PW91 run on tetragonal HfSnO4 (I4_1md, #109) (remark: doubtful: it includes the strain energy of another functional's geometry) finished: energy of mixing from SnO2 and HfO2 in the P42/mnm structure = 27.90 meV/atom